Compound	Symmetry	Functional	V/N [Å³ per atom]
Sn2HfSiS2Se6	No. 8	rVV10	25.2
VFe4AlGe2	No. 166	PET-OMat-S (machine-learned potential)	11.6
Y2Sc2InN5	No. 71	PET-OMat-S (machine-learned potential)	13.2
LaRh2Cu4	No. 139	r2SCAN-L	15.5